When the V_Sc^{0} defect in CrScS3 in No. 148 (supercell size: 30 atoms, reference: pure elements) is calculated with MACE-MPA-0 (machine-learned potential), the formation energy is 5.83 eV. We ran r2SCAN meta-GGA on the Au_i^{0} defect in AuRh2Sc5 in No. 69 (supercell size: 32 atoms, reference: pure elements) and found that its formation energy is 0.50 eV.